Q: What does HSEsol give for triclinic TiSm8Cs8Ge7Se32 (P1, #1) (remark: 4f moments left out)?
A: The magnetic moment is 0.00 μB per atom.